DFT results

tetragonal Cu₅GaP (space group P4/mmm) by r²SCAN => mean atomic volume 13 A^3/atom
tetragonal La₄GeTe₃ (space group I4/mmm) by r²SCAN => net magnetization 0.0 Bohr magnetons per atom
cubic ScMo (space group Pm3̄m) by r²SCAN => enthalpy of formation 0.4 eV/atom
triclinic Sr₃Ga₄O₉ (space group P1̄) by r²SCAN => lattice contribution to the thermal conductivity at room temperature, maximized over direction (Boltzmann equation, r2SCAN functional) 2.45 W/m-K